First-principles data

When a Zn atom (bonded to 5 O; 3.95 Å from the defect) at interstitial H (charge +1; as a hydroxyl; nearest metals Zn at 2.4 Å, Ga at 2.6 Å, Zn at 2.6 Å, Zn at 2.7 Å and In at 2.8 Å) in amorphous In-Ga-Zn oxide (In:Ga:Zn = 5:1:6) is calculated with LAK on r2SCAN geometries (remark: such values missed their lab check; a learned potential made the glass; the sign means little, as η is near 1), the quadrupole coupling C_Q of ⁶⁷Zn is 15.1 MHz. We ran HSE06 on r2SCAN geometries on a Zn atom (bonded to 5 O at 1.95 to 2.43 Å) in amorphous In-Ga-Zn oxide (In:Ga:Zn = 2:1:3) (defect-free, quenched sample 7) (remark: such values missed their lab check; a learned potential made the glass) and found that its quadrupole coupling C_Q of ⁶⁷Zn is -31.0 MHz. We ran LAK on r2SCAN geometries on a Zn atom (bonded to 5 O; 3.82 Å from the defect) at an O vacancy holding one H (charge +1; as H on metal; the missing O was bonded to 1 Ga and 3 Zn; nearest metals Ga at 1.8 Å, Zn at 2.3 Å, Zn at 2.4 Å, Zn at 2.5 Å and Zn at 3.6 Å) in non-crystalline Ga-Zn oxide of metal composition Ga:Zn = 1:2 (remark: such values missed their lab check; a learned potential made the glass) and found that its quadrupole coupling C_Q of ⁶⁷Zn is 18.0 MHz. When a Zn atom (bonded to 4 O; 2.95 Å from the defect) at an O vacancy with one H 2.4 Å away (charge -1; as H on metal; the missing O was bonded to 1 In, 1 Ga and 2 Zn; the metals nearest to the vacant site are Zn at 1.5 Å, Zn at 1.6 Å, In at 2.0 Å, Ga at 3.0 Å and Ga at 3.6 Å) in a-InGaZnO (In:Ga:Zn = 1:1:2) is calculated with LAK on r2SCAN geometries (remark: such values missed their lab check; a learned potential made the glass; it may ionize in a larger cell; metals trap two of the electrons, and in HSE06 such forms are almost never as stable as charge +1; includes a lasting rearrangement of the glass), the quadrupole coupling C_Q of ⁶⁷Zn is 22.8 MHz. When a Zn atom (bonded to 4 O; 3.79 Å from the defect) at an O vacancy (charge 0; the missing O was bonded to 1 Ga and 2 Zn; nearest metals Zn at 1.6 Å, Zn at 1.6 Å, Ga at 1.6 Å, Zn at 3.2 Å and Zn at 3.4 Å) in non-crystalline Ga-Zn oxide of metal composition Ga:Zn = 1:5 is calculated with DFT (r2SCAN) (remark: such values missed their lab check; a learned potential made the glass), the quadrupole coupling C_Q of ⁶⁷Zn is -15.7 MHz and the field-gradient asymmetry η is 0.17. When a Zn atom (bonded to 4 O; 3.74 Å from the defect) at an O vacancy holding one H (charge -1; as H on metal; the missing O was bonded to 1 Ga and 2 Zn; nearest metals Ga at 1.8 Å, Zn at 1.9 Å, Zn at 2.5 Å, Ga at 2.9 Å and Zn at 3.4 Å) in a-InGaZnO (In:Ga:Zn = 1:3:6) is calculated with DFT (r2SCAN) (remark: such values missed their lab check; a learned potential made the glass; it may ionize in a larger cell; metals trap two of the electrons, and in HSE06 such forms are almost never as stable as charge +1), the quadrupole coupling C_Q of ⁶⁷Zn is -25.6 MHz and the field-gradient asymmetry η is 0.73. We ran DFT (r2SCAN) on a Zn atom (bonded to 4 O; 3.83 Å from the defect) at interstitial H (charge +1; as a hydroxyl; nearest metals Zn at 2.3 Å, Zn at 2.4 Å, Zn at 2.5 Å, Zn at 2.6 Å and Zn at 3.1 Å) in non-crystalline In-Zn oxide of metal composition In:Zn = 1:5 (remark: such values missed their lab check; a learned potential made the glass) and found that its quadrupole coupling C_Q of ⁶⁷Zn is 24.3 MHz and its field-gradient asymmetry η is 0.12. When a Zn atom (bonded to 4 O; 3.94 Å from the defect) at interstitial H (charge -1; as H on metal; nearest metals Zn at 1.6 Å, Zn at 2.0 Å, Zn at 3.2 Å, Ga at 3.2 Å and Zn at 3.5 Å) in non-crystalline Ga-Zn oxide of metal composition Ga:Zn = 1:1 is calculated with HSE06 on r2SCAN geometries (remark: such values missed their lab check; a learned potential made the glass; usually not the lowest form at this charge), the quadrupole coupling C_Q of ⁶⁷Zn is 19.5 MHz. We ran DFT (r2SCAN) on a Zn atom (bonded to 4 O; 2.53 Å from the defect) at interstitial H (charge -1; as a hydroxyl; nearest metals Zn at 2.3 Å, Zn at 2.5 Å, Zn at 2.5 Å, Zn at 2.6 Å and Ga at 2.9 Å) in a-InGaZnO (In:Ga:Zn = 1:1:4) (remark: such values missed their lab check; a learned potential made the glass; it may ionize in a larger cell; metals trap two of the electrons, and in HSE06 such forms are almost never as stable as charge +1; includes a lasting rearrangement of the glass) and found that its quadrupole coupling C_Q of ⁶⁷Zn is 26.3 MHz and its field-gradient asymmetry η is 0.67. We ran DFT (r2SCAN) on a Zn atom (bonded to 4 O; 3.94 Å from the defect) at an O vacancy holding one H (charge +1; as H on metal; the missing O was bonded to 1 In, 1 Ga and 1 Zn; nearest metals Ga at 1.7 Å, Zn at 1.8 Å, In at 2.3 Å, Zn at 3.4 Å and In at 3.5 Å) in a-InGaZnO (In:Ga:Zn = 5:1:3) (remark: such values missed their lab check; a learned potential made the glass) and found that its quadrupole coupling C_Q of ⁶⁷Zn is -22.1 MHz and its field-gradient asymmetry η is 0.74. We ran LAK on r2SCAN geometries on a Zn atom (bonded to 4 O; 3.53 Å from the defect) at interstitial H (charge -1; as H on metal; nearest metals Zn at 1.6 Å, In at 2.2 Å, Zn at 2.4 Å, Zn at 3.1 Å and In at 3.3 Å) in non-crystalline In-Zn oxide of metal composition In:Zn = 1:2 (remark: such values missed their lab check; a learned potential made the glass; usually not the lowest form at this charge) and found that its quadrupole coupling C_Q of ⁶⁷Zn is 29.9 MHz. We ran DFT (r2SCAN) on a Zn atom (bonded to 4 O; to 5 O without the defect; 3.31 Å from the defect) at interstitial H (charge -1; as a hydroxyl; nearest metals Zn at 2.5 Å, Zn at 2.7 Å, In at 2.7 Å, In at 3.0 Å and In at 3.0 Å) in non-crystalline In-Zn oxide of metal composition In:Zn = 2:1 (remark: such values missed their lab check; a learned potential made the glass; the structure isn't a minimum in HSE06; it may ionize in a larger cell; metals trap two of the electrons, and in HSE06 such forms are almost never as stable as charge +1; includes a lasting rearrangement of the glass) and found that its quadrupole coupling C_Q of ⁶⁷Zn is -24.5 MHz and its field-gradient asymmetry η is 0.55.